First-principles data

When RuRh4Al5 in P4/mmm, No. 123 is calculated with GGA-PBEsol, the V/N is 13.1 Å³/atom.
We ran r2SCAN+rVV10 on the (1 0 0) facet of LaCoAl in P2_1/c, No. 14 (9.4 Å film) and found that its calculated Eg is 0.00 eV.
When the (100) surface of YFe2BSi in I4mm (5.6 Å film) is calculated with HISS (remark: doubtful: it includes the strain energy of another functional's geometry), the surface formation energy is 1.75 J m-2.
When an Al-on-Sn substitution (6-fold site) in Pt2AuSn4 in R-3m, No. 166 (1 in 16) is calculated with GGA-PBEsol, the density of states N(E) averaged over approximately EF ± 0.4 eV is 0.340 states/eV per atom.
When chromium nitride in I4/m, No. 87 is calculated with SevenNet-l3i5 (machine-learned potential), the formation enthalpy is -0.47 eV atom⁻¹. In the lab, CrN (Fm-3m) shows a formation enthalpy of -121 kJ/mol (298 K).
We ran HSE06 on a P-on-S substitution (site 2 of 3) in InGaS3 in P6_1, No. 169 (1 in 18) and found that its lattice constant a is 6.800 Å, its unit-cell parameter c is 18.27 Å, its mean distance between the dopant and its 3 nearest neighbours is 2.508 Å and its atomic volume change ΔΩ/Ω0 is 0.543 %.
When Al3Ga5N4P4 in P1, No. 1 is calculated with LMBJ (remark: doubtful), the conduction-band effective mass is 0.27 m_0.
We ran TASK on CdSnSCl2 in Cmcm, No. 63 and found that its conduction-band effective mass is 0.67 m_0.
We ran N12 on a Sb-on-Te substitution (site 3 of 6) in Cd4Hg3SeTe6 in P1, No. 1 (1 in 12) and found that its calculated highest occupied to lowest unoccupied eigenvalue gap is 0.000 eV.
When Y8Zn2In in C2/m is calculated with BEEF-vdW (remark: doubtful: it includes the strain energy of another functional's geometry), the formation enthalpy is -0.21 eV atom⁻¹.
We ran HSE12s on MgIn2CuAl3Ge2 in Amm2, No. 38 and found that its V/N is 18.9 Å³/atom.
When SnPtO4 in C2/m, No. 12 is calculated with r2SCAN+D3(BJ), the formation enthalpy is -1.15 eV atom⁻¹.
We ran r²SCAN on the (1 1 0) facet of caesium hexachloroosmate in Fm-3m, No. 225 (10.8 Å film) and found that its surface formation energy is 0.10 J m-2.
We ran GGA-PBEsol on a Pb-on-Al substitution in Cu2ZnAlSe4 in I-42m, No. 121 (1 in 4) and found that its density of states N(E) averaged over approximately EF ± 0.4 eV is 0.440 states/eV per atom.
We ran GGA-PBEsol on the (110) surface of Ti2RuNi2Al5 in P4/mmm (4.1 Å film) and found that its surface formation energy is 1.99 J m-2.
We ran optB88-vdW on RuRhCoAl3 in P4mm, No. 99 and found that its density of states N(E) averaged over approximately EF ± 0.4 eV is 0.404 states/eV per atom.
When neutral interstitial Li in fluorite plutonium dioxide (24-atom cell) is calculated with PBEsol+U, the total magnetic moment per cell is 33 Bohr magnetons and the maximum local spin moment is 4.091 Bohr magnetons.
We ran HSE06 on a Bi-on-Sb substitution (next to 2 Au and 3 Se) in AuSb3Se3 in P2_1/m, No. 11 (1 in 12) and found that its density of states N(E) averaged over approximately EF ± 0.4 eV is 0.279 states/eV per atom.
We ran HSE06 on the (0001) facet of Mg8ScPt6 in R-3, No. 148 (10.8 Å film) and found that its vacuum work function is 3.33 eV.
When HfTiSiGeO8 in Imm2, No. 44 is calculated with HSE06, the calculated Eg is 3.50 eV.
We ran r2SCAN+D4 on LaAlB2O6 in R-3, No. 148 and found that its formation enthalpy is -3.19 eV atom⁻¹.
When a neutral missing Co atom (9-fold site) in NbCo2Te3 in P2_1/m, No. 11 (24-atom cell, from the pure elements) is calculated with MACE-MPA-0 (machine-learned potential) (remark: doubtful: it includes the strain energy of another functional's geometry), the ΔEf is 0.55 eV.
When the (11-20) surface of La2Zr3Zn2 in R3m (12.7 Å film) is calculated with HSE06, the density of states N(E) averaged over approximately EF ± 0.2 eV is 0.682 states/eV per atom.
When Sc3Ag3Te4Se2 in C2/m, No. 12 is calculated with SCAN+rVV10, the V/N is 24.4 Å³/atom.